Calculated properties

At the r2SCAN+D3(BJ) level, TiW2Ga3 (space group Cmmm) shows a volume per atom of 15.0 Å³ per atom. According to SevenNet-l3i5 (machine-learned potential), Pb2TiBiSe6 (space group R-3) has a volume per atom of 28.6 Å³ per atom.